Crystal & Space group & System & Method & Remark & Ionization energy [eV] & experimental value \\
\hline
Ba2Zr3O8(110) surface & C2/m & 11.5 Å slab & HSE & - & 5.97 & - \\
K4BeP2(11-20) surface & R-3m & 5.5 Å slab & r²SCAN & - & 1.84 & - \\
CoAlCl6 & - & atomically thin sheet & GGA-PBEsol & - & 6.78 & - \\
LiCaBi(100) surface & Pnma & 11.5 Å slab & HSEsol & doubtful: the cell's symmetry or starting geometry may have kept it from a lower structure & 3.71 & - \\
AuCoF6 & P-1 & atomically thin sheet, number of layers: 2 & HSE & - & 10.29 & - \\
mercury selenide & Pnma & atomically thin sheet, number of layers: 3 & HISS & - & 5.81 & HgSe (F-43m): ionisation energy = 5.8 eV (photoelectric threshold) \\
BeCd3S4(100) surface & I-42m & 8.4 Å slab & LDA & - & 6.21 & - \\
In8Te2Se3S3 & - & neutral Te vacancy (site 2 of 2) in a sheet, 32-atom cell & vdW-DF2 & doubtful & 5.70 & - \\